Computed values

Q: What does HISS give for an As dangling bond (backed by two Ga and one In) with added Cl near the interface of Al2O3 on In0.5Ga0.5As(110) (0.6 Å into the In0.5Ga0.5As from interface 1, the upper (110) face of In0.5Ga0.5As against Al2O3) (remark: one site in one model; the defect moves or rebonds away from this site; the site was built around H, so may be tight; a lower structure may be missing; the passivant doesn't stay bonded at the defect; its depth differs with its charge; not checked against measurements)?
A: The passivation energy referenced to molecular Cl2 (negative = exothermic, E_F at mid-gap of In0.5Ga0.5As) is -1.06 eV and the reaction energy of passivation by HCl with 1/2 H2 released (negative if exothermic), E_F at mid-gap of In0.5Ga0.5As is -0.04 eV.

Q: What does r²SCAN give for the Si_2Ge≡Ge• dangling bond with added Cl, near the SiO2/relaxed Si0.5Ge0.5(001) interface (z = 0.9 Å into Si0.5Ge0.5, with z = 0 at interface 1) (remark: one site in one model; the site was built around H, so may be tight; a lower structure may be missing; not checked against measurements)?
A: The passivation energy referenced to molecular Cl2 (negative = exothermic, E_F at mid-gap of Si0.5Ge0.5) is -2.00 eV and the reaction energy of passivation by HCl with 1/2 H2 released (negative if exothermic), E_F at mid-gap of Si0.5Ge0.5 is -1.03 eV.

Q: What does HSE give for an O vacancy with added Cl near the HfO2/Si(001) interface (0.3 Å deep in a-HfO2 from interface 1 (top (001) surface of Si)) (remark: one site in one model; the defect moves or rebonds away from this site; a nearby site is lower; includes a wider rearrangement of the stack; not checked against measurements)?
A: The reaction energy ΔE for passivation with a reservoir of Cl2 molecules (Fermi level in the middle of the silicon band gap, negative when exothermic) is -2.46 eV and the energy of passivation by HCl with elimination of 1/2 H2 (E_F midway between the Si VBM and CBM, negative if exothermic) is -1.48 eV.